Simulation summary

Calculations on gaseous Y(NH2)(OEt)2⁺ (doublet, cation of: amidodiethoxoyttrium) with ωB97X-D3(BJ) yield an Y–N interatomic distance of 2.469 Å, a distance between the central Y atom and a coordinating O atom of 1.962 Å, a smallest nitrogen–yttrium–oxygen angle of 101 degrees, a maximum N-Y-O angle of 102 degrees and an angle O-Y-O of 118 degrees.